Simulation summary

Q: What does r²SCAN give for PbAgCs₂F₆ [Fm3̄m]?
A: The atomic volume is 19.6 A^3/atom.

Q: What does r²SCAN give for MgLa₂O₄ [Cmce]?
A: The atomic volume is 13.7 A^3/atom.